First-principles data

RPBE//rev-vdW-DF2 gives the CCCC_ad → CCC_ad + Cad step on the Si-terminated IrSi(011) slab (bulk cell with b < a < c) (remark: the barrier may be too low, as DFT didn't follow the whole path) an activation barrier from the adsorbed reactant of 1.85 eV.
transition-state theory with Eckart tunneling on ωB97M-V//ωB97X-D3(BJ) gives the gas-phase reaction WF6 + Si(NH2)4 → W(NH2)F5 + SiF(NH2)3 (second reactant: a molecular model of an amino group; surface modeled: silicon nitride) (remark: not checked against measurements; part of the path wasn't followed, so the barrier may be higher) a log10 of the rate constant in cm³ molecule⁻¹ s⁻¹ (100 °C, high-pressure limit) of -20.0, a log10 of the rate constant in cm³ molecule⁻¹ s⁻¹ (200 °C, high-pressure limit) of -19.0, a log10 of the rate constant in cm³ molecule⁻¹ s⁻¹ (300 °C, high-pressure limit) of -18.4 and a log10 of the rate constant in cm³ molecule⁻¹ s⁻¹ (400 °C, high-pressure limit) of -17.9.
HSE06 gives F_O in amorphous In-Ga-Zn-O (In:Ga:Zn = 5:1:6) (at an O site originally bonded to In at 1.99 Å, In at 2.19 Å, In at 2.20 Å, In at 2.24 Å) (remark: a learned potential made the glass; not checked against measurements; one site in one model) a reaction energy of filling the O vacancy (negative if favourable) (from ½F2, charge 0 when empty and +1 when filled, Fermi level at the conduction band minimum) of -3.30 eV and a reaction energy of filling the O vacancy (negative if favourable) (from ½F2, charge +2 when empty and +1 when filled, Fermi level at the conduction band minimum) of -3.26 eV.
HSE06 gives Tc on Ga's site in beta-Ga2O3 (space group C2/m) (in its lowest form at each charge) (remark: not checked against measurements) a transition level above valence band (+2/+1) of 0.86 eV, a pressure coefficient of the transition level's height above the valence band (+2/+1) of 1 meV/GPa and a pressure coefficient of the transition level's depth below the conduction band (+2/+1) of 45 meV/GPa.
rev-vdW-DF2 predicts that TaCp adsorbed on N-terminated ε-TaN(10-11) has a shortest bond from adsorbate Ta to surface N of 2.03 Å, a shortest bond from adsorbate Ta to surface Ta of 2.85 Å, a shortest bond from adsorbate C to surface Ta of 2.67 Å, a longest Ta-C bond length within the adsorbate of 2.42 Å and a longest C-C bond length within the adsorbate of 1.46 Å.
PBEsol on rescaled r²SCAN geometries predicts that F in an interstitial position in Al1 Ti1 (space group P4/mmm) (under 1 bar of F2, if no compound forms) (remark: not checked against measurements; run without spin, though r2SCAN would give the crystal moments; beyond the dilute limit, so only a formal value) has a log10 of the solubility in F atoms per host atom (100 °C) of 20.9, a log10 of the solubility in F atoms per host atom (400 °C) of 9.6 and a log10 of the solubility in F atoms per host atom (800 °C) of 4.5.
r²SCAN-D4/SMD//B3LYP-D4 gives HF2⁻-mediated Si–O bond breaking with NH4⁺ participation in the SiO2 model compound Si(OH)F2-OSi(OH)3 in water (3 further explicit waters, etchant at 1 mol/L, its parts already together, associative path) (remark: this method missed its lab check) a Gibbs energy of the fourth transition state relative to the separated reactants (Si-O breaks, 25 °C) of -1.2 kJ/mol and a Gibbs energy of the product complex relative to the separated reactants (25 °C) of -20.8 kJ/mol.
RPBE predicts that the Al-terminated θ-CuAl2(110) / 4 atomic planes of bcc Mo(110) / Al-terminated θ-CuAl2(110) junction (listed from the bottom up, matched at 5:15:5 surface cells, strained by up to 3.6%, each crystal's close-packed rows turned from the last one's by 2° then 2°) (remark: the same calculation in r2SCAN missed its lab check; an idealized interface) has a work of adhesion (between the Mo and the upper CuAl2) of 2.56 J/m².